DFT results

We ran hybrid DFT (HSE06) on a Pt-for-Ga substitution (Pt_Ga) in ZB GaAs (charge +1, spin 1, about Cs symmetry, nucleus: As with 4 Ga at 2.45 to 2.46 Å, 6.18 Å from the atom with the most spin) (remark: the ground state is unsure; sensitive to the k-mesh) and found that its quadrupole coupling constant e²qQ/h of ⁷⁵As is 16.2 MHz, its quadrupolar asymmetry parameter ηQ is 0.07, its Voronoi spin population of the atom is 0.024 electrons, its s-projected spin magnetization within the atom's PAW sphere is 0.002 electrons and its p contribution to the site's PAW-sphere spin magnetisation is 0.012 electrons.
We ran r²SCAN on HSE06 geometries on the As–Mg complex (As_C–Mg_C) in diamond (C) (charge 0, spin 1/2, about C3v symmetry, nucleus: As with 3 C at 1.83 to 1.84 Å and 1 Mg at 2.19 Å, part of the defect and with the most spin) and found that its quadrupole coupling constant e²qQ/h of ⁷⁵As is -98.5 MHz and its Voronoi spin population of the atom is 0.237 electrons.